DFT results

Within r²SCAN50, InGa2Al3Sb6 (indium gallium aluminum antimonide) (space group #156) (ε_biax = -1% in the (11-20) plane) is found to have a computed lowest direct band-gap energy E_dir of 2.811 eV. La4Lu2O9 (lanthanum lutetium oxide) (space group #156) was studied in PET-OMAD-S (machine-learned potential) (remark: doubtful: it relaxed to a cell whose proportions differ from the given one's by over 8%), where its lowest optical phonon frequency at Γ (imaginary shown as negative) equals 66.66 cm^-1. Within PBEsol, TiSiO4 (space group #82) (remark: doubtful) is found to have a hole effective mass mh* harmonically averaged over directions of 1.632 mₑ. Within r²SCAN, ScV2N (scandium vanadium nitride) (space group #65) is found to have a mass per unit volume of 5.090 g/cm3, an average nearest-neighbour interatomic distance of 2.045 Å, an a-axis lattice constant of 4.489 Å, a unit-cell edge length b of 8.026 Å, a unit-cell edge length c of 2.913 Å and a mean distance between the vanadium site and the 2 closest atoms of 1.978 Å. Within LDA, ZrWSi (space group P-62m) is found to have a formation enthalpy of -0.6 eV/atom. Ra4SrO5 (radium strontium oxide) (space group #87) was studied in PET-MAD-S 1.6 (machine-learned potential), where its G_Hill equals 22.19 GPa, its modulus of elasticity (Hill average) equals 59.51 GPa, its elastic tensor component C11 equals 91.13 GPa, its elastic tensor component C12 equals 49.02 GPa, its elastic tensor component C13 equals 45.00 GPa and its elastic tensor component C33 equals 102.4 GPa. Within r²SCAN, In4PAs2Sb (space group #82) is found to have a G_Hill of 28.19 GPa, a modulus of elasticity (Hill average) of 72.39 GPa, an elastic tensor component C11 of 80.71 GPa, an elastic tensor component C12 of 43.32 GPa and an elastic tensor component C13 of 43.49 GPa. Within LDA, Pd6Mg4SbAs (space group #12) (remark: doubtful: it includes the strain energy of another functional's geometry) is found to have a formation enthalpy of -0.6 eV/atom. Within r²SCAN-L, Si5C3Ge2 (space group #119) is found to have an average DOS within approximately ±0.2 eV of the Fermi level of 0.152 states/eV per atom. Within rVV10, AgSe (silver selenide) (space group #12) is found to have a volume of 23 Å3/atom. Within optPBE-vdW, Cd2Sb2O7 (space group #227) is found to have a computed E_gap of 0.4 eV. Mg2Be2STe3 (space group #115) was studied in MS0 (remark: doubtful), where its hole effective mass mh* harmonically averaged over directions equals 0.594 mₑ.